* Cu3 O4 V1 (I-42m, no. 121), external pressure of 4 GPa: DFT-PBE volume strain εV -3.103 %